Formula, Space group, Method, Lowest zone-center optical phonon frequency (negative if imaginary) [cm^-1]
SnSi6Ge7, R3, PET-OMat-S (machine-learned potential), 85.08